Simulation summary

Calculations on SnAu<sub>4</sub>Pd in C2/m, #12 (+2.25% (010) biaxial strain) with LDA yield a cell volume per atom of 17.3 Å³/atom.